LDA predicts that CaHgOS (P6₃mc) has a lowest Γ-point phonon frequency excluding acoustic modes (imaginary reported as negative) of 18.34 cm-1.